First-principles data

Compound	Space group	System	Functional	Remark	Result	experiment
Fe-Ir compound FeIr3	Pm-3m	uniaxial strain ∥ [110]: +0.75%	PET-OMat-S (machine-learned potential)	-	E_strained − E_unstrained 0.948 meV/atom; uniaxial tensile stress (negative in compression) 2.863 GPa	-
BaSrTi2O6	R3m	-	hybrid DFT (HSE06)	-	m_e* 0.77 mₑ	-
holmium cesium selenide HoCsSe2	R-3m	-	DFT (r2SCAN)	-	volume 32.4 Å3/atom	-
paraelectric BaAl2O4	-	+2.4% biaxial strain in (0001), no Poisson relaxation	DFT (PBEsol)	-	E_strained − E_unstrained 10.27 meV/atom; mean in-plane stress σ_∥ (positive = tensile) 4.496 GPa	-
ordered MgMnS1.5Te0.5	R3m	-	PET-OMat-S (machine-learned potential)	-	min. optical phonon freq. at Γ (imag. as negative) 35.75 cm⁻¹	-
Ga3Al3Sb2PAs3	Cm	uniaxial strain ∥ [100]: -1.5%	PBEsol0	-	theoretical VBM–CBM gap 1.98 eV	-
SrSb4O6Br2	I4/mmm	-0.75% biaxial strain in the (001) plane	HISS+SOC	-	theoretical min. direct gap 2.020 eV	-
Cd-Sc-Zr compound CdSc2Zr	P4/mmm	-	DFT (PBEsol)	-	DOS near E_F (about ±0.2 eV) 1.050 states/eV per atom; average Fermi velocity 2.412 10⁵ m/s	-
Ba4YAsO8	Cmmm	-	SevenNet-0 (machine-learned potential)	-	volume 16.8 Å3/atom	-
Ni-Pb compound NiPb4	P3121	-	SevenNet-l3i5 (machine-learned potential)	-	min. optical phonon freq. at Γ (imag. as negative) 22.21 cm⁻¹	-
nickel tantalum fluoride NiTaF6	C2/m	in the unit cell of PdTaF6	DFT-LDA	-	largest on-site spin moment 1.012 μB	-
CaTeO3	P21/c	in the unit cell of SrTeO3	DFT (r2SCAN)	doubtful	m_h* (harmonic average over directions) 3.077 mₑ	-
V-Cu compound VCu	Pm-3m	-	rev-vdW-DF2+SOC	-	DOS near E_F (about ±0.2 eV) 1.042 states/eV per atom	-
lanthanum nickel oxide LaNiO2	R-3m	-	MACE-MPA-0 (machine-learned potential)	-	G_H 40.84 GPa; E_Hill 109.4 GPa; C11 159.7 GPa; C12 74.78 GPa; C13 88.06 GPa; C33 210.6 GPa	-
sodium scandium gallium nitride Na3Sc3Ga2N6	P-6	-	DFT (r2SCAN)	-	density 3.800 g/cc; avg. NN distance r_NN 2.017 Å; unit cell dimension a 6.903 Å; cell length c 4.525 Å; average nearest-neighbor distance at the 4-coordinate Sc site 2.246 Å	-
calcium lead telluride CaPb2Te3	Immm	uniaxial strain ∥ [010]: +0.5%	DFT (PBEsol)	-	m_e* 0.15 mₑ	-
Bi2SbTe3	P-3m1	uniaxial strain ∥ [0001]: -4.5%	vdW-DF3-opt1	-	volume 32.7 Å3/atom	-
Ca-Pt-In-Sn compound CaPt4In2Sn	R-3m	-	DFT (PBEsol)	-	formation energy from the elements -0.53 eV per atom	-
NaScRuH6	F-43m	-	DFT (PBEsol)	-	B_0 78 GPa	-
La4FeCuCo2Ge8	Cm	at 2.5 GPa	SevenNet-0 (machine-learned potential)	-	volume 19.2 Å3/atom	-
barium manganese oxide BaMn2O8	P-3m1	-	LAK	doubtful: it includes the strain energy of another functional's geometry	formation energy from the elements -1.59 eV per atom	-
palladium gold telluride Pd2AuTe6	P-31m	P-31m ordering, 33% unlike pairs	SevenNet-l3i5 (machine-learned potential)	-	volume 25.9 Å3/atom	-
sodium aluminum nickel oxide Na2AlNiO4	P2/m	-	DFT (PBEsol)	not the ground state	volume 9.6 Å3/atom	-
C2H3HgClN	P21/m	-	vdW-DF-cx	-	theoretical VBM–CBM gap 0.00 eV	-
ordered In0.2Al0.8N	Imm2	-	DFT (PBEsol)	-	G_H 102.2 GPa; E_Hill 259.3 GPa; ν_H 0.268; H_V (empirical estimate) 15.44 GPa; v_L (polycrystal) 8.669 km/s	-
strontium ruthenium aluminum oxide Sr2RuAlO6	Fm-3m	-	DFT-LDA	not the ground state; doubtful: it includes the strain energy of another functional's geometry	formation energy from the elements -2.72 eV per atom	-
Sc2GeTe4	Fd-3m	-	DFT (r2SCAN)	-	theoretical VBM–CBM gap 0.65 eV	-
tin lead selenide SnPb4Se5	R-3m	uniaxial strain ∥ [1-100]: +2.4%	DFT (r2SCAN)	-	unit cell dimension a 4.420 Å; cell length c 52.75 Å; density 7.603 g/cc; avg. NN distance r_NN 3.070 Å; minimum first-shell distance around Sn 3.031 Å; distance from Sn to its farthest first-shell neighbor 3.057 Å	-
YAlO3	Pnma	-	HSE06+BSE	-	index of refraction at 589 nm (excitons included) 2.028	refractive index 1.97 (mean index)
Sc3GeN	Pm-3m	at 6 GPa	DFT-LDA	-	volume 14.9 Å3/atom	-
C7H6P2	P21	-	HSE06+D3	-	theoretical min. direct gap 3.257 eV	-
AuAg2Se2	C2/m	-	hybrid DFT (HSE06)	-	DOS near E_F (about ±0.2 eV) 0.129 states/eV per atom	-